## amorphous InGaZnO4 of low density (4.75 g/cm³), O atom (bonded to 3 In and 1 Zn; to 3 In without the defect; 2.59 Å from the defect) at an O vacancy holding one H (charge -1; as H on metal; the missing O was bonded to 2 In and 1 Ga; nearest metals Ga at 1.8 Å, In at 2.2 Å, Zn at 2.7 Å, Ga at 3.0 Å and In at 3.2 Å)
HSE06 on r2SCAN geometries results
remark: such values missed their lab check; a learned potential made the glass; it may ionize in a larger cell; metals trap two of the electrons, and in HSE06 such forms are almost never as stable as charge +1
quadrupole coupling C_Q of ¹⁷O: -4.77 MHz